* rhombohedral Fe₂Ni₂Tl (R-3m): optB86b-vdW density of states within about 0.2 eV of the Fermi level 1.076 states/eV per atom, spin polarisation near the Fermi level -60.50 %, largest spin moment on one atom 2.654 μB
* orthorhombic CoCuAl₂ (Cmme), in the unit cell of IrCuAl₂: WC density of states within about 0.2 eV of the Fermi level 0.128 states/eV per atom
* tetragonal Ba₄ZnIn (P4/mmm): HSE06 hybrid DFT (remark: doubtful) density of states within about 0.2 eV of the Fermi level 0.557 states/eV per atom
* tetragonal Ni₂As (P4/nmm), in the unit cell of Cu₂As: DFT (PBEsol) density of states within about 0.2 eV of the Fermi level 0.985 states/eV per atom, Drude plasma energy (mean over directions) 4.421 eV, Drude plasma energy (in the basal plane) 4.702 eV, Drude plasma energy (along c) 3.797 eV, resistivity times mean free path, ρλ (mean over directions) 8.197 10⁻¹⁶ Ω m², resistivity times mean free path, ρλ (in the basal plane) 7.465 10⁻¹⁶ Ω m²
* tetragonal NiSn₄ (I4/mmm), ε_biax = +2.4% in the (001) plane, all other strains zero: MN15-L density of states within about 0.2 eV of the Fermi level 0.509 states/eV per atom
* trigonal Ga₄N₃P (P3m1): rSCAN density of states within about 0.2 eV of the Fermi level 0.048 states/eV per atom
* Mo6IrCu (Pm-3): AM05+SOC density of states within about 0.2 eV of the Fermi level 1.026 states/eV per atom
* trigonal ordered Ga₀.₇₅Al₀.₂₅P₀.₅Sb₀.₅ (P3m1): DFT (PBEsol) density of states within about 0.2 eV of the Fermi level 0.070 states/eV per atom, shear modulus (Hill average) 35.05 GPa, Young's modulus (Hill average) 89.01 GPa, elastic constant C11 113.0 GPa, elastic constant C12 44.67 GPa, elastic constant C13 31.17 GPa
* orthorhombic TaMoIrPt (Pmmm): DFT-LDA density of states within about 0.2 eV of the Fermi level 0.519 states/eV per atom, mean Fermi velocity 6.268 10⁵ m/s
* orthorhombic La₂Ag₄ZnIn₃ (Amm2), +2.25% shear, axes [100] and [010]: HSE06 hybrid DFT (remark: doubtful) density of states within about 0.2 eV of the Fermi level 0.488 states/eV per atom
* BaGeN2 (P4/nmm): optB88-vdW density of states within about 0.2 eV of the Fermi level 0.371 states/eV per atom
* cubic MgSc₂Au (Fm-3m): HSE06 hybrid DFT density of states within about 0.2 eV of the Fermi level 0.485 states/eV per atom, mean Fermi velocity 5.323 10⁵ m/s, shear modulus (Hill average) 43.52 GPa, Young's modulus (Hill average) 110.5 GPa, elastic constant C11 113.9 GPa, elastic constant C12 63.03 GPa
* tetragonal CsCdSb (P4/nmm), in the unit cell of CsCdAs: r²SCAN+SOC density of states within about 0.2 eV of the Fermi level 0.041 states/eV per atom
* MoB2 (Pmmn): DFT (PBEsol) density of states within about 0.2 eV of the Fermi level 0.199 states/eV per atom, shear modulus (Hill average) 219.7 GPa, Young's modulus (Hill average) 529.7 GPa, Drude plasma energy (mean over directions) 3.953 eV, resistivity times mean free path, ρλ (mean over directions) 19.15 10⁻¹⁶ Ω m², Poisson's ratio (Hill average) 0.205; vs expt.: MoB2 (phase not stated): Young's modulus = 569 GPa
* tetragonal SbTeO (I4/mmm): r²SCAN+D3(BJ)-ATM density of states within about 0.2 eV of the Fermi level 0.144 states/eV per atom
* cubic TaV₂Ru (F-43m): HSEsol density of states within about 0.2 eV of the Fermi level 0.549 states/eV per atom, mean Fermi velocity 5.038 10⁵ m/s
* monoclinic HfTaWMo (Pm), in the unit cell of TiTaWMo: rev-vdW-DF2 density of states within about 0.2 eV of the Fermi level 0.928 states/eV per atom, mean Fermi velocity 4.608 10⁵ m/s
* tetragonal TiTa₂Ir (P4₂/mmc): HSE06 hybrid DFT density of states within about 0.2 eV of the Fermi level 0.549 states/eV per atom
* monoclinic ordered MgLaAuSi₁.₅Ge₀.₅ (C2): r²SCAN+SOC density of states within about 0.2 eV of the Fermi level 0.330 states/eV per atom
* cubic Nb₃Pd (Pm-3n): r2SCAN meta-GGA density of states within about 0.2 eV of the Fermi level 1.117 states/eV per atom, shear modulus (Hill average) 76.86 GPa, Young's modulus (Hill average) 204.0 GPa, elastic constant C11 359.6 GPa, elastic constant C12 115.8 GPa, elastic constant C44 55.94 GPa
* BaLaTi2O5 (P4/mmm): PBEsol+U density of states within about 0.2 eV of the Fermi level 0.365 states/eV per atom
* hexagonal TiNiGa (P-62m), (10-10)-plane biaxial strain: +1%: HSE06 hybrid DFT density of states within about 0.2 eV of the Fermi level 0.312 states/eV per atom, energy relative to the unstrained cell 2.013 meV/atom, mean in-plane stress, positive in tension 2.526 GPa
* monoclinic ordered HfTa₀.₅Nb₀.₅C₂ (P2/m), in the unit cell of Ti₂TaNbC₄: DFT (PBEsol) density of states within about 0.2 eV of the Fermi level 0.265 states/eV per atom
* Ni3Ge (P63/mmc), -2.4% uniaxial strain along [1-100]: r²SCAN+rVV10 density of states within about 0.2 eV of the Fermi level 0.681 states/eV per atom, energy relative to the unstrained cell 5.258 meV/atom, uniaxial stress, positive in tension -6.401 GPa